DFT results

formula	case	theory	remark	result
the reaction Ir(CH2CHCH2)3* → Ir(CH2CHCH2)2(CH2CHCH)* + H* on Ir(111)	-	RPBE//rev-vdW-DF2	this method puts whole depositions too far uphill	ΔE_rxn (species adsorbed separately) -1.51 eV
porous carbon-doped oxide (SiCOH) with a methyl-to-silicon ratio of 2:3 (Si₂₇C₁₈O₄₅H₅₄ supercell)	reaction Si-O + HBr → Si-Br + H-O of one molecule with one Si-O bond, for one 1.64 Å Si–O bond selected for low transition-state energy, attacked Si coordinated by 3 O and 1 C, leaving O by 2 Si, Si–O–Si angle 128°	PBE0-D3(BJ) on r2SCAN+rVV10 geometries	the same calculation in r2SCAN+rVV10 missed its lab check on reaction energies; the glass is a bond-switching model	product-state energy with the free molecule plus empty glass as the zero of energy (negative = more stable) -0.20 eV
reaction Ti(CH3)(Cp)* → Ti(CH3)* + (Cp)* on N/Ti-terminated TiN(100)	-	RPBE//rev-vdW-DF2	this method puts whole depositions too far uphill	ΔE_rxn (species adsorbed separately) 2.15 eV
Ru(PF₃)₂* → Ru(PF₃)* + PF₃* on Ru(0001)	-	RPBE//rev-vdW-DF2	this method puts whole depositions too far uphill; a bond is so stretched that an adsorbate may be little more than its pieces; a ligand is bound by another atom than usual	ΔE_rxn (species adsorbed separately) -0.52 eV
CN(a) → C(a) + N(a) over the Al/Sc-terminated Al₃Sc(111) facet	-	r2SCAN+rVV10//rev-vdW-DF2	not checked against measurements; the surface itself rearranges; an adsorbed atom has sunk below the surface	ΔE_rxn (species adsorbed separately) -0.83 eV
bare Cu(111)	reaction CoCp2 → C10H9Co* + H* (by C-H scission; CoCp2 = bis(cyclopentadienyl)cobalt) at a full inhibitor layer of aniline (bound by aniline → C6H6N* + ½ H2; 5.4 per nm²), less one molecule per cell,, 1.48 nm² cell	r2SCAN+rVV10	not checked against measurements	adsorbed-product state energy with respect to the isolated reactants 1.69 eV
decomposition AlClF* → AlCl* + F* over Al-terminated γ-TiAl(110)	-	rev-vdW-DF2	this method puts whole depositions too far uphill	ΔE_rxn (species adsorbed separately) 0.37 eV
the reaction AlH(CH3)Cl* → AlH(CH3)* + Cl* on Al/Ir-terminated IrAl(110)	-	RPBE//rev-vdW-DF2	this method puts whole depositions too far uphill; a bond is so stretched that an adsorbate may be little more than its pieces	ΔE_rxn (species adsorbed separately) 0.29 eV
the reaction CH3NH2* → CH3* + NH2* on Si-terminated TaSi2(10-12)	-	rev-vdW-DF2	not checked against measurements	ΔE_rxn (species adsorbed separately) -1.21 eV
reaction SiCl* + H* → HCl* + Si* on Si-terminated C49-TiSi2(021) (axes a < c < b)	-	RPBE//rev-vdW-DF2	not checked against measurements	ΔE_rxn (species adsorbed separately) 1.36 eV
H-passivated Si(100)-2×1 with each dimer atom bonded to one H	reaction aniline → NHPh* + H* (by N-H scission, opening one of the surface's Si-Si bonds), 1.18 nm² periodic slab model	HSE06-D3(BJ)//r2SCAN+rVV10	not checked against measurements	adsorbed-product state energy with respect to the isolated reactants -0.64 eV
reaction Al(CH3CH(CH2)CH3)I2* → AlI2* + CH3CH(CH2)CH3* on Al-terminated θ-CuAl2(001)	-	rev-vdW-DF2	this method puts whole depositions too far uphill	ΔE_rxn (species adsorbed separately) 0.17 eV
amorphous SiO2 with 4.1 OH per nm²	reaction [C2H2N3]* + MoO2Cl2 → Cl* + [C2H2N3]MoO2Cl at a full inhibitor layer of 1,2,4-triazole (bound by triazole + OH* → C2H2N3* + H2O; 3.4 per nm²), 1.45 nm² cell	r2SCAN+rVV10	not checked against measurements; one patch of a glass that a learned potential made; the slab has a lower form	adsorbed-product state energy with respect to the isolated reactants -0.28 eV; net reaction energy with reactants and products at infinite separation 0.43 eV
surface reaction CHCHO_ads → C₂H₂_ads + O_ads on single-crystal Rh(111)	-	optB88-vdW//rev-vdW-DF2	not checked against measurements	ΔE_rxn (species adsorbed separately) -0.23 eV
amorphous Si₂₈B₆P₄O₇₅ (BPSG, 3 B : 2 P : 14 Si)	reaction Si-O + H2 → Si-H + H-O of one molecule with one Si-O bond, attack at Si 4-fold coordinated by O, leaving O linked to 1 B and 1 Si with a 121° bond angle, one 1.62 Å bond chosen for low product energy	rev-vdW-DF2 on r2SCAN+rVV10 geometries	the same calculation in r2SCAN+rVV10 missed its lab check on reaction energies; the glass is a bond-switching model; other bonds change too; includes a lasting rearrangement of the glass	product-state energy with the free molecule plus empty glass as the zero of energy (negative = more stable) 0.45 eV
clean (110) surface of tungsten	reaction benzotriazole → C6H4N3* + H* (by C-H scission), 1.13 nm² periodic slab model	optB88-vdW//r2SCAN+rVV10	not checked against measurements	adsorbed-product state energy with respect to the isolated reactants -3.66 eV
reaction Mo(N(CH3)2)3N* → Mo(N(CH3)2)2N* + N(CH3)2* on Mo/N-terminated β-Mo2N(001)	-	optB88-vdW//rev-vdW-DF2	this method puts whole depositions too far uphill	ΔE_rxn (species adsorbed separately) -0.17 eV
glassy Nb₂O₅	reaction Nb-O + H2O → Nb-OH + H-O of one molecule with one Nb-O bond, one bond chosen for a low-lying TS, d(Nb–O) = 3.99 Å, ∠Nb–O–Nb = 55° and 167° from this bond, 6 O on the attacked Nb, 2 Nb on the leaving O	PBE0-D3(BJ) on r2SCAN+rVV10 geometries	the same calculation in r2SCAN+rVV10 missed its lab check on reaction energies; a learned potential made the glass; other bonds change too; the search is unsure in glasses with a metal; the molecule splits at another bond first; the attacked bond doesn't fully break; counted from a lower form of the glass	product-state energy with the free molecule plus empty glass as the zero of energy (negative = more stable) -1.05 eV
surface reaction BHF_ads → BH_ads + F_ads on single-crystal Mo(110)	-	optB88-vdW//rev-vdW-DF2	not checked against measurements	ΔE_rxn (species adsorbed separately) 0.09 eV
scission of surface-bound Rh(CH₂CHCH)(CO)₂ into surface-bound Rh(CO)₂ and CH₂CHCH on the Al/Rh termination of RhAl(110)	-	r2SCAN+rVV10//rev-vdW-DF2	this method puts whole depositions too far uphill	ΔE_rxn (species adsorbed separately) 0.11 eV
reaction of adsorbed H₂O with adsorbed Cl to form adsorbed HCl and adsorbed OH on the (110) surface of CsCl-structured RuSi terminated by both Ru and Si	-	rev-vdW-DF2	not checked against measurements	ΔE_rxn (species adsorbed separately) 0.55 eV
reaction Co(iPr-amd)2* → Co(CH3CH(CH3)NC(CH2)NCH(CH3)CH3)(iPr-amd)* + H* on Si-terminated CoSi2(111)	iPr-amd: N,N'-diisopropylacetamidinate	rev-vdW-DF2	this method puts whole depositions too far uphill	ΔE_rxn (species adsorbed separately) -0.76 eV
*Al(CH₃CH(CH₂)CH₃)2Cl → *Al(CH₃CH(CH₂)CH₃)2 + *Cl on NiAl(110) (Al/Ni termination)	-	rev-vdW-DF2	this method puts whole depositions too far uphill	ΔE_rxn (species adsorbed separately) 0.18 eV
glassy HfO₂	reaction Hf-O + HBr → Hf-Br + H-O of one molecule with one Hf-O bond, 3 typical bonds, averaged	PBE0-D3(BJ) on r2SCAN+rVV10 geometries	the same calculation in r2SCAN+rVV10 missed its lab check on reaction energies; a learned potential made the glass; the search is unsure in glasses with a metal; many such bonds gave no path; at some sites it includes a lasting rearrangement of the glass	product-state energy with the free molecule plus empty glass as the zero of energy (negative = more stable) 1.93 eV